Simulation summary

We ran HSE06 on chalcopyrite MgSiP2 (I-42d) and found that its calculated bandgap energy is 1.97 eV. Experiment gives it a band gap of 2.03 eV (chalcopyrite, 298 K, pseudodirect, E perpendicular to c, photoconductivity).
When LaFe5As3 (P21/m) is calculated with r2SCAN, the calculated bandgap energy is 0.00 eV.